DFT results

a 2-atom Co cluster on bare RuAl(110), lowest form found, unreacted with the surface by PBEsol (remark: the same calculation in r2SCAN+rVV10 missed its lab check) => cluster binding energy per atom vs. separated adatoms on the surface (positive = bound) -0.01 eV, detachment energy of one atom to an isolated adatom -0.02 eV, excess energy per atom relative to the bulk metal 1.11 eV, binding energy per atom relative to free atoms (positive = bound) 4.71 eV
a-SiO2 capped with 2.1 trimethylsiloxy and 2.1 OH groups per nm², surface Si atom (bonded to O and 2 C, and to O of the adsorbate; 1.8 Å below the adsorbate-free surface's top heavy atom) beside reacted O3 (turned into CH3O3 (with CH3 from the slab, on Si)), surface concentration Γ = 0.69 nm⁻² by HSE06 ΔSCF on r²SCAN+rVV10 geometries (remark: its lab check passed, but had no case like this; one small patch, and a learned potential made the glass; the surface is metastable, as it has a lower form; other products may be lower) => Si 2p3/2 binding energy (referenced to the vacuum level of the adsorbate-free surface, calibrated to one measured line) 106.45 eV, Si 2p3/2 binding energy shift relative to the substrate peak -1.97 eV
interstitial H in a-InGaZnO4 at a reduced density of 5.24 g/cm³, realization no. 3 of the 168-atom cell, electron chemical potential at the CBM, atomic reference ½H2 by HSE06 (relaxed in HSE06) (remark: a learned potential made the glass; the activation energy is too high, to judge by measurements) => sum of the lowest formation energy and the long-range migration barrier, charge +1 0.06 eV
near-interface As vacancy at Al2O3 on As-terminated In0.5Ga0.5As(001), 3.8 Å from interface 1 toward the In0.5Ga0.5As bulk, top As-terminated (001) In0.5Ga0.5As/Al2O3 boundary, bonds to 2 Ga + 2 In by HSE06 (remark: one site in one model; one charge is only metastable; includes a wider rearrangement of the stack; this method missed its lab check; includes rebonding) => mass-weighted displacement ΔQ between charge states +3 and +1 65.7 amu^½ Å
complex between the products Al(CH3)2Br and HCl of the gas-phase Al(CH3)2Cl + HBr protolysis, spin singlet by PW6B95-D3(BJ)//ωB97X-D3(BJ) (remark: not checked against measurements) => ΔH(298 K) relative to separated reactants -27.5 kJ/mol
triclinic Ge4Se3S (space group P-1, triclinic), Sn_S defect, alloy with ordered site occupancies by r²SCAN+rVV10 with HSE06 band edges (remark: a lower state may be missing; a charge may not be stable; such peaks were too low in GaN) => peak photon energy emitted if electron capture by the 0 charge state is radiative 0.50 eV
V_O defect in the vicinity of the interface between Al2O3 and the As-terminated (001) surface of GaAs, 2.2 Å into the amorphous Al2O3 from interface 1, the upper As-terminated (001) face of GaAs against Al2O3, at a site bonded to 4 Al, Fermi level at the VBM of GaAs, against O2 molecules by HSE06 (remark: one site in one model; a nearby site is lower; a lower state of another sort isn't counted; includes a wider rearrangement of the stack; not converged with the cell's size; a lower structure may be missing; not checked against measurements) => ΔE_f, charge state +2 5.51 eV
amorphous Hf2Si2O5N2, reaction Si-O + NH3 → Si-NH2 + H-O of one molecule with one Si-O bond, at one 1.61 Å bond picked for a low transition state, with the attacked Si bonded to 3 O and 1 N, and the leaving O to 1 Si and 1 Hf at an angle of 166° to the bond by PBE0-D3(BJ) on r²SCAN+rVV10 geometries (remark: a learned potential made the glass; the attacked bond doesn't fully break) => calculated E_g (supercell, Γ, product state) 4.93 eV
monoclinic ZrO2 (space group P21/c, monoclinic), Ca_Zr–Si_Zr, q = -2 by r²SCAN => q_Bader(O) for one atom 3.9 Å from the defect center (higher of 2 distinct values at this distance) -1.30 e, O Bader charge (one atom, 4.3 Å from the defect center) -1.31 e
NH2/NH-terminated β-Si3N4(0001) (6.0 NH2/nm², 6.0 NH/nm²), etch step (*N)2(*NH)SiF + HF(g) → (*N)2SiF2···*NH2 (HF adding across the Si-N back bond (to *NH); biaxially strained by -2%), 1.44 nm² surface cell by transition-state theory on RPBE//r²SCAN+rVV10 (remark: r2SCAN+rVV10 missed its lab check on barriers; a lower path may exist) => log₁₀[k(25 °C)/s⁻¹] for reaction from the adsorbed complex -17.1, log₁₀[k(250 °C)/s⁻¹] for reaction from the adsorbed complex -4.3, log₁₀[k(600 °C)/s⁻¹] for reaction from the adsorbed complex 2.4
Si(GeH3)(OH)F–GeH3 + H2O (aqueous Si–Ge cleavage, SiGe cluster model), associative mechanism, in pure water, 3 extra water molecules treated explicitly by ωB97M-V/SMD//B3LYP-D4 (remark: this method missed its lab check) => G_rel of the product complex (25 °C, reference: infinitely separated reactants) -86.8 kJ/mol
the reaction Cu(CF3C(O)CC(CF3)O)(cod)* → Cu(cod)* + CF3C(O)CC(CF3)O* on Cu(111), cod: 1,5-cyclooctadiene by harmonic transition-state theory on optB88-vdW//rev-vdW-DF2 (remark: the same calculation in rev-vdW-DF2 missed its lab check on barriers; no saddle, as the path falls straight to the products) => decadic logarithm of the forward rate coefficient in s⁻¹ at 200 °C 12.2, decadic logarithm of the forward rate coefficient in s⁻¹ at 300 °C 12.2, decadic logarithm of the forward rate coefficient in s⁻¹ at 400 °C 12.1